Computed values

compound & symmetry & theory & calculated VBM–CBM gap [eV] \\
\hline
N4TaY3 & #65 & HSE06 & 0.0 \\
Al2Pd5Y & #139 & r2SCAN & 0.0 \\
Cl6CsPbY & #149 & HSE06 & 5.6 \\
Pa3Rb3S8U & #166 & HSE06 & 0.0 \\